{"compound": "InHgCuTe3", "space_group": "Cm", "method": "DFT (r2SCAN)", "remark": "without scattering by electrons", "a-axis lattice thermal conductivity at 300 K (r2SCAN, phonon BTE) [W/m-K]": 1.63, "lattice contribution to the thermal conductivity along b at 300 K (Boltzmann transport, r2SCAN meta-GGA) [W/m-K]": 1.94, "lattice thermal conductivity κ_L in the c direction at 300 K from the phonon BTE with the r2SCAN functional [W/m-K]": 1.59, "direction-averaged phonon thermal conductivity of the isotopically pure crystal at 300 K from the Boltzmann transport equation with r2SCAN [W/m-K]": 1.69, "largest principal value of the r2SCAN BTE lattice thermal conductivity tensor at 300 K [W/m-K]": 1.94}
{"compound": "LiLa4CuO8", "space_group": "Cmmm", "system": "(110) surface", "method": "DFT (r2SCAN)", "ionization energy [eV]": 3.52}
{"compound": "Bi2Ca2Se5", "space_group": "P-3m1", "method": "hybrid DFT (HSE06)", "magnetization M [Bohr magnetons per atom]": 0.00}
{"compound": "InPO4·H2O", "space_group": "P-1", "method": "BSE on r2SCAN", "O K-edge linear dichroism [Mb]": 2.20, "BSE core-exciton binding energy of the first O K-edge peak [eV]": -2.3}
{"compound": "CoW4Hf9", "space_group": "P6_3/mmc", "method": "DFT (r2SCAN)", "ΔE_f [eV atom⁻¹]": -0.11}
{"compound": "Mg3FeO4", "space_group": "C2/m", "method": "r2SCAN+U", "Debye sound velocity [km/s]": 5.74, "max. P-wave velocity V_P over all directions [km/s]": 9.13, "lowest elastic wave velocity along any direction [km/s]": 4.88, "Z_ac (polycrystalline) [MRayl]": 36.5, "κ_min (Cahill, 300 K) [W/m-K]": 1.63}
{"compound": "ScBe3As3", "space_group": "R-3", "method": "r2SCAN+rVV10", "incompressibility [GPa]": 83}
{"compound": "Ag2MoO4", "space_group": "Fd-3m", "expt.": "density = 6.18 g/cm³", "method": "DFT (r2SCAN)", "crystal density [g/cc]": 6.21, "ΔE vs. competing phases [meV per atom]": -25, "cohesive energy (E_coh) [eV atom⁻¹]": 4.56}
{"compound": "Rh8Ru(100)", "space_group": "I4/mmm", "method": "DFT (r2SCAN)", "surface energy [J m-2]": 2.65}
{"compound": "delafossite AlCuO2", "space_group": "R-3m", "method": "r2SCAN+U with the gap of HSE06, with independent particles", "imaginary refractive index k of the film at 193 nm": 1.40, "film n at 193 nm": 1.39}
{"compound": "AlZr2N", "space_group": "Cmcm", "method": "DFT (r2SCAN)", "volume [A^3/atom]": 15.9}
{"compound": "PdSrTeO6", "space_group": "P-31c", "system": "temperature: 600, bands: hse06, carriers: electrons, doping: 19", "method": "AMSET without the carriers' screening of phonons (r2SCAN's bands fitted to HSE06's, with spin-orbit coupling)", "AMSET-predicted Seebeck coefficient α at 600 K for 10¹⁹ cm⁻³ electron doping [μV/K]": -592, "AMSET power factor at 600 K and optimal electron doping [μW/(cm K²)]": 2.7, "maximum n-type power factor along the best axis at 600 K (AMSET) [μW/(cm K²)]": 4.0, "thermoelectric power factor (PF) anisotropy ratio, best/worst axis, with electron doping optimised for the best axis (AMSET, T = 600 K)": 17.8, "peak n-type ZT at 600 K with an assumed lattice thermal conductivity": 0.16}